Simulation summary

compound & space group & functional & remark & highest phonon wavenumber at q = 0 (without LO–TO splitting) [cm-1] \\
\hline
Nb-Al compound Nb$_{8}$Al & I4/mmm & PBEsol & without LO-TO splitting & 296 \\
Sr$_{2}$SnIrO$_{6}$ (strontium tin iridium oxide) & C2/m & PBEsol & without LO-TO splitting & 706 \\
Co8Fe4AlSi3 & Pm-3m & SevenNet-0 (machine-learned potential) & without LO-TO splitting & 361 \\
Sn$_{3}$Si$_{2}$GeN$_{8}$ & Cm & PBEsol & without LO-TO splitting & 862 \\
PtAuO$_{2}$ (platinum gold oxide) & P2/m & SevenNet-l3i5 (machine-learned potential) & without LO-TO splitting & 642 \\
Nb-Co-Cu-Al compound Nb$_{2}$CoCuAl$_{4}$ & R-3m & SevenNet-0 (machine-learned potential) & without LO-TO splitting & 374 \\
MgGa$_{2}$Se$_{4}$ (magnesium gallium selenide) & P-42m & PBEsol & without LO-TO splitting & 300 \\
Nb-Mo-Ni-Al compound NbMoNi$_{3}$Al$_{3}$ & Pmm2 & MACE-MPA-0 (machine-learned potential) & without LO-TO splitting & 345 \\